DFT results

formula & case & theory & remark & Rice-Wang change in work of separation per solute atom, solute at its most stable site on either fracture surface (negative if embrittling) [eV] & change in ideal work of separation per area, solute in its most stable free-surface site on either side [J m-2] \\
\hline
Hf at the Σ17 (530)[001] symmetric tilt boundary in bcc Mo & one segregated atom for every 0.87 nm² of boundary & r2SCAN meta-GGA & only its sign was checked against measurements & -0.30 & -0.06 \\